DFT results

Crystal, Symmetry, Method, Remark, Result
Ag₂InGe, "Pmma, no. 51", r²SCAN, -, E_hull (compound itself excluded from the hull) 126 meV per atom; atomisation energy per atom 2.92 eV per atom; density of states at the Fermi level 0.31 per eV per atom
praseodymium trihydride, "C2/m, no. 12", r²SCAN, -, V/N 10.5 A^3/atom
MnFe₂Se₄, "Pban, no. 50", r²SCAN+rVV10, -, maximum magnetic moment on an individual atom 4.04 μB; magnetisation μ0M 0.00 T; energetic preference for ferromagnetism over the lowest-lying alternative ordering -408.1 meV per magnetic atom
3C-germanium carbide, -, r²SCAN, -, ΔHf 0.37 eV per atom
Ta₃VNi₈Ga₄, "Pm-3m, no. 221", r²SCAN, -, calculated E_gap 0.00 eV
ScRu₃Au, "P-3m1, no. 164", r²SCAN, the magnetic order is undecided, maximum magnetic moment on an individual atom 0.43 μB; magnetisation μ0M 0.00 T; absolute spin polarisation at the Fermi level 0.00 %; energetic preference for ferromagnetism over the lowest-lying alternative ordering -3 meV per magnetic atom
Ca₅V₃O₁₃, "P6₃/m, no. 176", HSE, -, calculated E_gap 3.43 eV
NbVO4F2, P1, r²SCAN+rVV10, -, E_hull (compound itself excluded from the hull) 9 meV per atom